Calculated properties

Q: What does ωB97M-V/SMD//B3LYP-D4 give for the intermediate in the aqueous cleavage of the Ga-N bond of [Ga(OH)3-NH2]⁻ (a cluster model of GaN in an alkali) by HF (3 further explicit waters, etchant at 1 mol/L, a path on which the metal first binds the new group; at this point: with the bond whole and a new group other than water on the metal)?
A: The Ga-N Wiberg bond order (bond to the leaving group) is 0.36, the intrinsic atomic orbital charge on the central Ga is 1.30 e, the intrinsic atomic orbital charge on the leaving N is -0.78 e and the Ga-F Wiberg bond order (new bond) is 0.41.

Task: estimate the ωB97M-V/SMD//B3LYP-D4 result for the third transition state for cleavage of the Ga–N bond in the GaN cluster model Ga(OH)₂(H₂O)-NHGa(OH)₂(H₂O) by HF₂⁻ in aqueous solution (3 further explicit waters, etchant at 1 mol/L, a path on which the metal first binds the new group; at this point: Ga-N breaks).
Answer: Ga-N Wiberg bond order (bond to the leaving group) 0.11, intrinsic atomic orbital charge on the central Ga 1.43 e and intrinsic atomic orbital charge on the leaving N -0.99 e

Q: What does ωB97M-V/SMD//B3LYP-D4 give for the first transition state in the aqueous cleavage of the Ga-N bond of Ga(OH)2(H2O)-NHGa(OH)2(H2O) (a cluster model of GaN) by oxalic acid (3 further explicit waters, etchant at 1 mol/L, a path on which the metal first binds the new group; at this point: Ga-O forms) (remark: the vibrations don't confirm a saddle)?
A: The Ga-N Wiberg bond order (bond to the leaving group) is 0.57, the intrinsic atomic orbital charge on the central Ga is 1.39 e, the intrinsic atomic orbital charge on the leaving N is -0.95 e and the Ga-O Wiberg bond order (forming bond) is 0.08.

Q: What does ωB97M-V/SMD//B3LYP-D4 give for the TS1 structure for attack of HBr on Ga(OH)₂(H₂O)-NHGa(OH)₂(H₂O) (a molecular model of GaN) leading to Ga–N cleavage in water (3 further explicit waters, etchant at 1 mol/L, its parts already together, a path on which the metal first binds the new group; at this point: Ga-Br forms)?
A: The Ga-N Wiberg bond order (bond to the leaving group) is 0.54, the intrinsic atomic orbital charge on the central Ga is 1.29 e, the intrinsic atomic orbital charge on the leaving N is -0.95 e and the Ga-Br Wiberg bond order (forming bond) is 0.25.